Calculated properties

Crystal, Symmetry, Case, Theory, Remark, Result, lab value
intermetallic ScZrIr₂, P4/mmm, -, PBEsol, -, "density of states within about 0.2 eV of the Fermi level 0.525 states/eV per atom; mean Fermi velocity 4.737 10⁵ m/s; Drude plasma energy (mean over directions) 5.455 eV; Drude plasma energy (in the basal plane) 4.325 eV; Drude plasma energy (along c) 7.202 eV; resistivity times mean free path, ρλ (mean over directions) 10.75 10⁻¹⁶ Ω m²", -
zinc-blende BP, -, uniaxially strained by -0.8% along [001], optB88-vdW, -, lowest optical phonon at the zone centre (negative if imaginary) 809.4 cm⁻¹, -
MgZn₂P₂ (magnesium zinc phosphide), P-3m1, -, evGW0@r²SCAN, -, calculated band gap 1.38 eV, -
Hf3Zr, Pmm2, -, LDA, -, calculated band gap 0.00 eV, -
wurtzite InSb, -, uniaxially strained by -0.75% along [0001], PET-OMat-S (machine-learned potential), -, lowest optical phonon at the zone centre (negative if imaginary) 29.79 cm⁻¹, -
RbScO2, P63/mmc, -, PBEsol, -, static dielectric constant 18.2, -
intermetallic ZrMn₂, I4/mmm, -, WC, -, density of states within about 0.2 eV of the Fermi level 1.133 states/eV per atom; mean Fermi velocity 3.085 10⁵ m/s, -
MgB2F8, C2/m, -, vdW-DF2, -, formation energy -3.23 eV/atom, -
B₂PAs, Pmc2₁, ε_biax = +1.2% in the (001) plane, GFN1-xTB (tight binding), without LO-TO splitting, highest zone-center phonon frequency 735 cm-1, -
SrCaAuAs (strontium calcium gold arsenide), F-43m, using the SrCaAuSb cell parameters, HSE06, -, calculated smallest direct gap 0.608 eV, -
NaIrS2, R-3m, -, PET-OMAD-S (machine-learned potential), -, formation energy -0.74 eV/atom, -
GaAlNP, P3m1, +3% uniaxial strain along [0001], r²SCAN, -, calculated band gap 0.00 eV, -
Sr2SnSiGe, Pm, -, HSE06, -, lowest optical phonon at the zone centre (negative if imaginary) 67.37 cm⁻¹, -
PdRu7Si4, I-42m, on the lattice of PdPt7Si4, PET-OMat-S (machine-learned potential), -, lowest optical phonon at the zone centre (negative if imaginary) 98.48 cm⁻¹, -
SnPbSeS, Pmm2, -, PET-OMat-S (machine-learned potential), -, formation energy -0.49 eV/atom, -
LiSnBr₃ (lithium tin bromide), P2₁/m, under +3.38% shear between [100] and [010], r²SCAN+D3(BJ)-ATM, -, calculated band gap 2.76 eV, -
WReS3Te, P3m1, +3.38% shear strain between [0001] and [1-100], r²SCAN+D3(BJ), without LO-TO splitting, highest zone-center phonon frequency 433 cm-1, -
HfSe₂ (hafnium selenide), I-42d, -, r²SCAN, -, density 5.552 g/cm³; mean distance to the nearest neighbour 2.515 Å; lattice constant a 6.053 Å; lattice constant c 10.99 Å; mean distance from the Hf site to its 4 nearest neighbours 2.515 Å, HfSe2 (P-3m1): density 7.46 g/cm³
intermetallic CoNi₅, P4/mmm, "+1.6% strain along [110], no Poisson relaxation", PBEsol, -, lowest optical phonon at the zone centre (negative if imaginary) 110.8 cm⁻¹, -
MgCdPd3Si, R3m, -1.6% uniaxial strain along [1-100], vdW-DF3-opt2, -, "density of states within about 0.2 eV of the Fermi level 0.216 states/eV per atom; energy relative to the unstrained cell 2.082 meV/atom; uniaxial stress, positive in tension -2.431 GPa", -
intermetallic TaW₇, P4/mmm, -, MS2, doubtful: it includes the strain energy of another functional's geometry, formation energy -0.05 eV/atom, -
GaAl3PAs3, Cm, -1.5% biaxial strain in the (010) plane, r²SCAN+D3(BJ), -, calculated band gap 1.59 eV, -
intermetallic Ni₄ZnCuAl₂, Cmmm, -, r²SCAN, without LO-TO splitting, highest zone-center phonon frequency 354 cm-1, -
LuSnSbO6, P312, -, PBEsol, -, volume 12.7 Å³/atom, -